formula & theory & remark & formation energy (E$_{form}$) [eV] \\
\hline
HfO$_{2}$ with an O vacancy on a threefold site next to Ti and Sr (Δμ(O) = −4.5 eV) & r²SCAN (Freysoldt) & Fermi level 2 eV below the conduction edge & 2.37 \\